First-principles data

Al4P3Sb [Amm2, #38] / GFN1-xTB (tight binding) / shear modulus (Hill average) 31.79 GPa / Young's modulus (Hill average) 83.06 GPa / Poisson's ratio (Hill average) 0.306 / Vickers hardness (empirical estimate) 4.800 GPa / longitudinal speed of sound in a polycrystal 6.128 km/s / transverse speed of sound in a polycrystal 3.237 km/s